First-principles data

Formula & System & Functional & Remark & Energy of the transition state relative to the gas-phase reactant [eV] \\
\hline
the reaction SiH3Cl* → SiH3* + Cl* on Si-terminated NbSi2(10-12) precovered with 3.9 N(CH3)2 per nm² & 1.53 nm² cell & optB88-vdW//rev-vdW-DF2 & the same calculation in rev-vdW-DF2 missed its lab check on clean surfaces' barriers; the layer rearranges into a higher form than its reference, and a lower one may exist; any barrier to entering the layer is left out; only an estimate, as no saddle converged & 0.10 \\